Computed values

ThCr2Si2-type SrPd₂Sb₂ ((001) plane strained biaxially by -0.75%) was studied in PBE, where its density of electronic states g(E) within roughly 0.2 eV on either side of the Fermi level equals 0.398 states/eV per atom, its total energy per atom referenced to zero strain equals 0.761 meV atom⁻¹ and its direction-averaged in-plane stress σip (positive for tension) equals -0.687 GPa.
PdCu₂Sn [P6̄m2, hexagonal] was studied in rSCAN, where its density of electronic states g(E) within roughly 0.2 eV on either side of the Fermi level equals 0.435 states/eV per atom and its average electron speed at the Fermi level equals 7.874 10⁵ m/s.
SiGa [I4̄m2, tetragonal] was studied in PBE, where its density of electronic states g(E) within roughly 0.2 eV on either side of the Fermi level equals 0.454 states/eV per atom and its average electron speed at the Fermi level equals 11.11 10⁵ m/s.
Within PBEsol, Ti₂CoAl₃ [P4mm, tetragonal] is found to have a density of electronic states g(E) within roughly 0.2 eV on either side of the Fermi level of 0.807 states/eV per atom.
In experiments on unstrained FePt (chemically ordered), the ordered moment is 2.8 μB (for Fe, neutron diffraction). Within r2SCAN, iron platinum (FePt) [Pm3̄m, cubic] (in the FeNi lattice) is found to have a density of electronic states g(E) within roughly 0.2 eV on either side of the Fermi level of 0.876 states/eV per atom, an average electron speed at the Fermi level of 4.347 10⁵ m/s, a spin polarization near EF of -80.18 % and a maximum site-projected spin moment of 2.941 Bohr magnetons.
ZrWTi2C4 [R-3m] (+1.5% biaxial strain in the (0001) plane) was studied in r2SCAN, where its density of electronic states g(E) within roughly 0.2 eV on either side of the Fermi level equals 0.265 states/eV per atom, its total energy per atom referenced to zero strain equals 8.424 meV atom⁻¹ and its direction-averaged in-plane stress σip (positive for tension) equals 8.364 GPa.
A 2D sheet of WMoReS₆ (+2.4% in-plane uniaxial strain perpendicular to the shortest lattice vector) was studied in LDA, where its density of electronic states g(E) within roughly 0.2 eV on either side of the Fermi level equals 0.416 states/eV per atom.
Within PBE+SOC, hafnium diselenide (HfSe₂) [P6₃/mmc, hexagonal] (remark: doubtful) is found to have a density of electronic states g(E) within roughly 0.2 eV on either side of the Fermi level of 0.162 states/eV per atom.
Within PBE, titanium monosilicide (TiSi) [Cmmm, orthorhombic] is found to have a density of electronic states g(E) within roughly 0.2 eV on either side of the Fermi level of 0.594 states/eV per atom and an average electron speed at the Fermi level of 4.473 10⁵ m/s.
BaSiO₂S [P4/mmm, tetragonal] was studied in PBEsol (remark: doubtful), where its density of electronic states g(E) within roughly 0.2 eV on either side of the Fermi level equals 0.132 states/eV per atom.
CuAl₃ [I4/mmm, tetragonal] was studied in WC, where its density of electronic states g(E) within roughly 0.2 eV on either side of the Fermi level equals 0.335 states/eV per atom and its average electron speed at the Fermi level equals 12.79 10⁵ m/s.
ScTaInC [P6₃mc, hexagonal] ((0001) plane strained biaxially by -0.8%) was studied in PBE, where its density of electronic states g(E) within roughly 0.2 eV on either side of the Fermi level equals 0.285 states/eV per atom.
ZrPt3Si4 [Pm] (-3% biaxial strain in the (001) plane) was studied in WC, where its density of electronic states g(E) within roughly 0.2 eV on either side of the Fermi level equals 0.516 states/eV per atom.
Within PBEsol, CoMnO₃ [R3̄, rhombohedral] (uniaxial strain ∥ [0001]: +3%) is found to have a density of electronic states g(E) within roughly 0.2 eV on either side of the Fermi level of 0.549 states/eV per atom, a maximum site-projected spin moment of 2.537 Bohr magnetons, a total energy per atom referenced to zero strain of 5.283 meV atom⁻¹ and a stress along the uniaxial loading direction (positive for tension) of 6.577 GPa.
AlBNSb [Cm, monoclinic] (-2.25% strain along [010], no Poisson relaxation) was studied in LAK, where its density of electronic states g(E) within roughly 0.2 eV on either side of the Fermi level equals 0.248 states/eV per atom.
In₃GaTe₃Se [Immm, orthorhombic] (uniaxial strain ∥ [100]: +0.8%) was studied in PBEsol, where its density of electronic states g(E) within roughly 0.2 eV on either side of the Fermi level equals 0.401 states/eV per atom and its stress along the uniaxial loading direction (positive for tension) equals 0.764 GPa.
Within LDA, Fe₂CoPd [Pmmm, orthorhombic] is found to have a density of electronic states g(E) within roughly 0.2 eV on either side of the Fermi level of 1.065 states/eV per atom, an average electron speed at the Fermi level of 2.748 10⁵ m/s, a spin polarization near EF of -63.30 % and a maximum site-projected spin moment of 2.665 Bohr magnetons.
Ga₂PSb [R3m, rhombohedral] was studied in PBEsol+D3, where its density of electronic states g(E) within roughly 0.2 eV on either side of the Fermi level equals 0.036 states/eV per atom.
CsCl-type cobalt monosilicide was studied in PBEsol, where its density of electronic states g(E) within roughly 0.2 eV on either side of the Fermi level equals 0.893 states/eV per atom, its spin polarization near EF equals -53.35 % and its maximum site-projected spin moment equals 0.473 Bohr magnetons.
In₂S₂Se [P3̄m1, trigonal] was studied in LDA, where its density of electronic states g(E) within roughly 0.2 eV on either side of the Fermi level equals 0.396 states/eV per atom.
Within r2SCAN+rVV10, B33 HfPt [Cmcm] is found to have a density of electronic states g(E) within roughly 0.2 eV on either side of the Fermi level of 0.421 states/eV per atom and an average electron speed at the Fermi level of 4.532 10⁵ m/s.
Ta₂W₂Mo [Fmm2, orthorhombic] (-2.4% strain along [001], no Poisson relaxation) was studied in rev-vdW-DF2, where its density of electronic states g(E) within roughly 0.2 eV on either side of the Fermi level equals 0.538 states/eV per atom, its total energy per atom referenced to zero strain equals 12.28 meV atom⁻¹ and its stress along the uniaxial loading direction (positive for tension) equals -10.20 GPa.
Within PBEsol, Nb₂SC MAX phase [P6₃/mmc, hexagonal] is found to have a density of electronic states g(E) within roughly 0.2 eV on either side of the Fermi level of 0.413 states/eV per atom.
Within PBE, TiFe₃O₆ [R3, rhombohedral] is found to have a density of electronic states g(E) within roughly 0.2 eV on either side of the Fermi level of 0.609 states/eV per atom, a spin polarization near EF of -58.26 % and a maximum site-projected spin moment of 3.603 Bohr magnetons.